Simulation summary

1. dication [BiBr(H2O)7]²⁺ in water, triangular dodecahedron, spin multiplicity 1: B3LYP-D4/C-PCM with no outer waters Bi-Br distance 2.789 Å, minimum Bi–O(H2O) bond distance 2.508 Å, longest Bi–O(H2O) bond 2.676 Å